Simulation summary

When the band of the Si-O stretch of O bonded to Hf and Si (the lower in wavenumber of 2 such; 3 modes per cell) at the reacting site after the step O-H* + (O)2Hf(NEtMe)2* → (O)3Hf(NEtMe)* + HNEtMe (earlier: Hf(NEtMe)4 binds at O-H and loses NEtMe as HNEtMe, then the grafted group loses NEtMe as HNEtMe to another O-H) on amorphous SiO$_2$ surface with 4.1 OH groups per nm² (lateral cell size 1.5 nm²) is calculated with r²SCAN+rVV10 (remark: such values missed their lab check in r2SCAN+rVV10; one small patch, and a learned potential made the glass; the product may have lower forms), the intensity-weighted mean harmonic frequency is 965 cm⁻¹ and the harmonic frequency ω of the deuterated analog (D for H) is 904 cm⁻¹. We ran r²SCAN+rVV10 on the band of the Si-N stretch of NH2 bonded to Si (one mode per cell) at the reacting site before the step N-Hf(NH2)(NMe2)2* + NH3 → N-Hf(NH2)2(NMe2)* + HNMe2 (earlier: Hf(NMe2)4 binds at N-H and loses NMe2 as HNMe2, then NH3 replaces the grafted group's NMe2 with NH2, releasing HNMe2) on β-Si$_3$N$_4$(0001) with 6.0 NH$_2$/nm² and 6.0 NH/nm² (lateral cell size 1.5 nm²) (remark: such values missed their lab check in r2SCAN+rVV10) and found that its harm. freq. is 867 cm⁻¹ and its harmonic frequency ω of the deuterated analog (D for H) is 831 cm⁻¹.